Simulation summary

Formula; Case; Theory; Remark; Result
amorphous InGaZnO4 generated with a cooling rate of 270 K/ps; "O atom (bonded to 1 In, 1 Ga and 1 Zn; 2.50 Å from the defect) at interstitial H (charge -1; as H on metal; nearest metals Ga at 1.7 Å, In at 2.3 Å, Ga at 2.5 Å, Ga at 2.6 Å and Zn at 3.1 Å)"; DFT (r2SCAN); "such values missed their lab check; a learned potential made the glass; usually not the lowest form at this charge"; "¹⁷O quadrupole coupling constant (C_Q) 5.64 MHz; EFG asymmetry parameter η 0.16"
α-cristobalite SiO2(101) with 4.9 single silanols per nm²; "reaction O-Ru(C5H5)* + N2H4 → O-Ru(NHNH2)* + CpH (co-reactant's ligand exchange; following O-H* + RuCp2 → O-Ru(C5H5)* + CpH; the grafted Ru is bonded to one O and one OH of the surface), 1.63 nm² cell"; r2SCAN+rVV10; -; d_Ru-N (new bond, final state) 1.87 angstrom